Simulation summary

substitutional Sn on an Zn site with added H near the amorphous Al2O3/amorphous InGaZn4O7 interface, 0.3 Å into the amorphous InGaZn4O7 from interface 1 by r2SCAN meta-GGA (remark: one site in one model; its depth differs with its charge; this method missed its lab check) -> bond length O-H (q = +3) 0.978 Å, harmonic O-H stretch wavenumber, charge state +3 3462 cm-1, anharmonic O-H stretch vibration wavenumber, q = +3 3208 cm-1, harmonic ω(O-D) at charge state +3 2520 cm-1, anharmonic O-D stretching frequency, charge state +3 2386 cm-1
O vacancy–H complex near the amorphous Al2O3/bixbyite In2O3(001) interface, 1.9 Å into the amorphous Al2O3 from interface 1 by r2SCAN meta-GGA (remark: one site in one model; the passivant doesn't stay bonded at the defect; its depth differs with its charge; this method missed its lab check) -> bond length O-H (q = +3) 0.972 Å, harmonic O-H stretch wavenumber, charge state +3 3610 cm-1, anharmonic O-H stretch vibration wavenumber, q = +3 3401 cm-1, harmonic ω(O-D) at charge state +3 2628 cm-1, anharmonic O-D stretching frequency, charge state +3 2517 cm-1
Si dangling bond (backed by three Si) with added OH near the interface of HfO2 on Si(001), 0.6 Å into the Si from interface 1, the upper (001) face of Si against HfO2 by r2SCAN meta-GGA (remark: one site in one model; this method missed its lab check) -> bond length O-H (q = 0) 0.998 Å, harmonic O-H stretch wavenumber, charge state 0 2970 cm-1, anharmonic O-H stretch vibration wavenumber, q = 0 2546 cm-1, harmonic ω(O-D) at charge state 0 2162 cm-1, anharmonic O-D stretching frequency, charge state 0 1941 cm-1
defect complex V_O + 2 H near the heterointerface of an amorphous Al2O3 film on amorphous InGaZnO4, 2.0 Å into the amorphous Al2O3 from interface 2 by r2SCAN meta-GGA (remark: one site in one model; the passivant doesn't stay bonded at the defect; its depth differs with its charge; this method missed its lab check) -> bond length O-H (q = +4) 0.970 Å, harmonic O-H stretch wavenumber, charge state +4 3662 cm-1, anharmonic O-H stretch vibration wavenumber, q = +4 3466 cm-1, harmonic ω(O-D) at charge state +4 2666 cm-1, anharmonic O-D stretching frequency, charge state +4 2562 cm-1
substitutional Si on an Ga site with added H near the amorphous HfO2/amorphous InGaZnO4 interface, 2.8 Å into the amorphous InGaZnO4 from interface 1 by r2SCAN meta-GGA (remark: one site in one model; this method missed its lab check) -> bond length O-H (q = +2) 0.992 Å, harmonic O-H stretch wavenumber, charge state +2 3149 cm-1, anharmonic O-H stretch vibration wavenumber, q = +2 2772 cm-1, harmonic ω(O-D) at charge state +2 2293 cm-1, anharmonic O-D stretching frequency, charge state +2 2097 cm-1
O vacancy plus 2 H near the a-SiO2/a-InGaZnO4 heterointerface, model 2, 5.7 Å into the amorphous SiO2 from interface 2 by r2SCAN meta-GGA (remark: one site in one model; the passivant doesn't stay bonded at the defect; this method missed its lab check) -> bond length O-H (q = +4) 0.981 Å, harmonic O-H stretch wavenumber, charge state +4 3501 cm-1, anharmonic O-H stretch vibration wavenumber, q = +4 3288 cm-1, harmonic ω(O-D) at charge state +4 2549 cm-1, anharmonic O-D stretching frequency, charge state +4 2436 cm-1
complex of added H and an O dangling bond (two Hf nearest neighbors) in the vicinity of the a-HfO2/single-layer WSe2 interface, 1.4 Å into the amorphous HfO2 from interface 2 by r²SCAN+rVV10 (remark: one site in one model; this method missed its lab check) -> bond length O-H (q = 0) 0.967 Å, harmonic O-H stretch wavenumber, charge state 0 3710 cm-1, anharmonic O-H stretch vibration wavenumber, q = 0 3514 cm-1, harmonic ω(O-D) at charge state 0 2701 cm-1, anharmonic O-D stretching frequency, charge state 0 2597 cm-1
defect complex V_O + 2 H near the heterointerface of an amorphous Al2O3 film on amorphous InGa3Zn2O8, 5.2 Å into the amorphous Al2O3 from interface 1 by r2SCAN meta-GGA (remark: one site in one model; the passivant doesn't stay bonded at the defect; this method missed its lab check) -> bond length O-H (q = +4) 0.969 Å, harmonic O-H stretch wavenumber, charge state +4 3706 cm-1, anharmonic O-H stretch vibration wavenumber, q = +4 3534 cm-1, harmonic ω(O-D) at charge state +4 2698 cm-1, anharmonic O-D stretching frequency, charge state +4 2606 cm-1
substitutional Ti on an In site with added H near the amorphous HfO2/amorphous In3GaZn2O8 interface, 3.1 Å into the amorphous In3GaZn2O8 from interface 1 by r2SCAN meta-GGA (remark: one site in one model; this method missed its lab check) -> bond length O-H (q = +2) 0.979 Å, harmonic O-H stretch wavenumber, charge state +2 3471 cm-1, anharmonic O-H stretch vibration wavenumber, q = +2 3223 cm-1, harmonic ω(O-D) at charge state +2 2527 cm-1, anharmonic O-D stretching frequency, charge state +2 2396 cm-1
an O vacancy with added H near the interface of amorphous Al2O3 on amorphous In3GaZn2O8, 2.6 Å into the amorphous In3GaZn2O8 from interface 1 by r2SCAN meta-GGA (remark: one site in one model; the passivant doesn't stay bonded at the defect; its depth differs with its charge; this method missed its lab check) -> bond length O-H (q = +3) 1.003 Å, harmonic O-H stretch wavenumber, charge state +3 2937 cm-1, anharmonic O-H stretch vibration wavenumber, q = +3 2498 cm-1, harmonic ω(O-D) at charge state +3 2138 cm-1, anharmonic O-D stretching frequency, charge state +3 1913 cm-1
interstitial H in amorphous In-Ga oxide (In:Ga = 1:5), charge 0, as a hydroxyl whose O is bonded to Ga at 1.86 Å, In at 2.14 Å, with the next O 2.52 Å from H by r2SCAN meta-GGA (remark: a learned potential made the glass) -> d_O-H 0.994 Å, q_Bader(H) 0.50 e
O dangling bond (backed by one Si) with added H near the interface of SiO2 on Si(001) (model 4), 7.4 Å into the amorphous SiO2 from interface 1 by r2SCAN meta-GGA (remark: one site in one model; this method missed its lab check) -> bond length O-H (q = 0) 0.964 Å, harmonic O-H stretch wavenumber, charge state 0 3748 cm-1, anharmonic O-H stretch vibration wavenumber, q = 0 3547 cm-1, harmonic ω(O-D) at charge state 0 2728 cm-1, anharmonic O-D stretching frequency, charge state 0 2622 cm-1
substitutional W on an Ga site with added H near the amorphous HfO2/amorphous InGa3Zn2O8 interface, 5.8 Å into the amorphous InGa3Zn2O8 from interface 1 by r2SCAN meta-GGA (remark: one site in one model; this method missed its lab check) -> bond length O-H (q = +4) 0.999 Å, harmonic O-H stretch wavenumber, charge state +4 3050 cm-1, anharmonic O-H stretch vibration wavenumber, q = +4 2658 cm-1, harmonic ω(O-D) at charge state +4 2221 cm-1, anharmonic O-D stretching frequency, charge state +4 2018 cm-1
an O dangling bond (backed by two Al) with added H near the interface of amorphous Al2O3 on monolayer MoS2, 2.0 Å into the amorphous Al2O3 from interface 2 by r²SCAN+rVV10 (remark: one site in one model; this method missed its lab check) -> bond length O-H (q = 0) 0.964 Å, harmonic O-H stretch wavenumber, charge state 0 3777 cm-1, anharmonic O-H stretch vibration wavenumber, q = 0 3603 cm-1, harmonic ω(O-D) at charge state 0 2750 cm-1, anharmonic O-D stretching frequency, charge state 0 2657 cm-1
gaseous H2O2, name: hydrogen peroxide by ωB97X-D3(BJ) -> d(O-H) 0.966 Å, distance between the O atoms 1.430 Å
defect complex V_O + 2 H near the heterointerface of an amorphous HfO2 film on amorphous InGaZn4O7, 6.7 Å into the amorphous InGaZn4O7 from interface 1 by r2SCAN meta-GGA (remark: one site in one model; the passivant doesn't stay bonded at the defect; this method missed its lab check) -> bond length O-H (q = +4) 0.980 Å, harmonic O-H stretch wavenumber, charge state +4 3463 cm-1, anharmonic O-H stretch vibration wavenumber, q = +4 3215 cm-1, harmonic ω(O-D) at charge state +4 2521 cm-1, anharmonic O-D stretching frequency, charge state +4 2390 cm-1